Computed values

Formula & Space group & System & Functional & Remark & Result \\
\hline
indium gallium zinc oxide & P2/m & Sn$_\text{In}$–Ga$_\text{Zn}$ center, ordered alloy phase & PBE0 & - & binding energy (positive if they attract) (Ga_Zn(+1) + Sn_In(+1) → Ga_Zn–Sn_In(+2)) -0.33 eV \\
zincblende SiGe & F-43m & F$_\text{i}$–v$_\text{Ge}$ center, ordered alloy phase & hybrid DFT (HSE06) & v_Ge–F_i(0) can rearrange into a lower defect; v_Ge–F_i can rearrange into a lower defect; v_Ge(0) can rearrange into a lower defect; F_i can rearrange into a lower defect & binding energy (positive if they attract) (between neutral defects) 2.88 eV \\
4H-carborundum & - & Si$_\text{C}$–Cl$_\text{C}$ center & hybrid DFT (HSE06) & - & binding energy (positive if they attract) (Cl_C(+3) + Si_C(0) → Cl_C–Si_C(+3)) 0.04 eV; binding energy (positive if they attract) (Cl_C(+2) + Si_C(0) → Cl_C–Si_C(+2)) 0.02 eV; binding energy (positive if they attract) (Cl_C(+1) + Si_C(0) → Cl_C–Si_C(+1)) 0.00 eV; binding energy (positive if they attract) (Cl_C(0) + Si_C(0) → Cl_C–Si_C(0)) -0.07 eV; binding energy (positive if they attract) (Cl_C(-1) + Si_C(0) → Cl_C–Si_C(-1)) -0.06 eV \\
β-trisilicon tetranitride & P6$_{3}$/m & P$_\text{Si}$–P$_\text{Si}$ center & hybrid DFT (HSE06) & - & binding energy (positive if they attract) (P_Si(+1) + P_Si(+1) → P_Si–P_Si(+2)) -0.70 eV; binding energy (positive if they attract) (P_Si(-1) + P_Si(+1) → P_Si–P_Si(0)) 1.56 eV; binding energy (positive if they attract) (P_Si(-1) + P_Si(-1) → P_Si–P_Si(-2)) 0.43 eV \\
baddeleyite-type hafnium dioxide & - & Ti$_\text{Hf}$–C$_\text{O}$ center & hybrid DFT (HSE06) & C_O–Ti_Hf(+6) may not be converged; the host may rearrange around C_O(+6); C_O(+6) may not be converged & binding energy (positive if they attract) (Fermi level at the host's own trapped hole's level) 0.66 eV \\
elemental silicon & - & Li$_\text{i}$–Pt$_\text{Si}$ center & DFT (r2SCAN) & - & binding energy (positive if they attract) (Pt_Si(0) + Li_i(+1) → Pt_Si–Li_i(+1)) 0.39 eV; binding energy (positive if they attract) (Pt_Si(-1) + Li_i(+1) → Pt_Si–Li_i(0)) 0.70 eV \\
low quartz (silicon(IV) oxide) & - & Mg$_\text{Si}$–C$_\text{Si}$ center & PBE0 & C_Si–Mg_Si can rearrange into a lower defect & binding energy (positive if they attract) (C_Si(0) + Mg_Si(-1) → C_Si–Mg_Si(-1)) 1.18 eV; binding energy (positive if they attract) (C_Si(0) + Mg_Si(-2) → C_Si–Mg_Si(-2)) 0.89 eV \\
monoclinic zirconium oxide & P2$_{1}$/c & Ca$_\text{Zr}$–Ca$_\text{Zr}$ center & DFT (r2SCAN) & the host may rearrange around Ca_Zr–Ca_Zr(-1); the host may rearrange around Ca_Zr(0) & binding energy (positive if they attract) (Ca_Zr(-1) + Ca_Zr(0) → Ca_Zr–Ca_Zr(-1)) 1.04 eV \\
gallium mononitride & - & Sc$_\text{Ga}$–Ge$_\text{Ga}$ center & hybrid DFT (HSE06) & - & binding energy (positive if they attract) (Fermi level at the valence band's top) 0.03 eV; binding energy (positive if they attract) (Fermi level at mid-gap) 0.03 eV; binding energy (positive if they attract) (Fermi level at the conduction band's bottom) 0.03 eV; binding energy (positive if they attract) (between neutral defects) 0.03 eV \\
beta-gallia & - & N$_\text{O}$–In$_\text{Ga}$ center & hybrid DFT (HSE06) & In_Ga–N_O(+5) can rearrange into a lower defect; the host may rearrange around In_Ga–N_O(+5); In_Ga–N_O(+5) may not be converged & binding energy (positive if they attract) (In_Ga(0) + N_O(+4) + h⁺ → In_Ga–N_O(+5)) -1.51 eV \\
α-quartz germanium oxide & P3$_{1}$21 & Al$_\text{Ge}$–Al$_\text{Ge}$ center & hybrid DFT (HSE06) & - & binding energy (positive if they attract) (Al_Ge(-1) + Al_Ge(0) → Al_Ge–Al_Ge(-1)) 0.58 eV; binding energy (positive if they attract) (Al_Ge(-1) + Al_Ge(-1) → Al_Ge–Al_Ge(-2)) -1.05 eV \\
α-aluminium oxide & R-3c & N$_\text{O}$–C$_\text{O}$ center & DFT (r2SCAN) & - & binding energy (positive if they attract) (C_O(0) + N_O(0) → C_O–N_O(0)) 1.99 eV \\